DFT results

Q: What does PET-OMAD-S (machine-learned potential) give for zinc blende SnGe?
A: The B_0 is 49 GPa.